First-principles data

Compound & System & Method & Remark & E$_{rel}$ of the parent crystal (reference: bulk monoclinic P21/c) [meV per cation] \\
\hline
slab model of the orthorhombic Pca21 ZrO$_2$ (010) surface (free-standing, 2 cation layers) & uncapped clean surfaces, c-axis polar & LDA on r2SCAN+rVV10 geometries & not checked against measurements & 40.1 \\
a free-standing (111) film of 5 cation layers cut from polar orthorhombic (Pca21) HfO2 & polar axis c, with 1 NH3 taken up on each face per 45 Å² cell & LDA on r2SCAN+rVV10 geometries & not checked against measurements & 48.6 \\
slab model of the orthorhombic Pca21 Hf$_{0.5}$Zr$_{0.5}$O$_2$ (011) surface (free-standing, 8 cation layers) & polar axis along c, alternating Hf/Zr layers, 3 OH⁻ added to the positive face and 3 H⁺ to the negative face per 1×2 cell (75 Å²) & PBEsol on r2SCAN+rVV10 geometries & not checked against measurements & 55.2 \\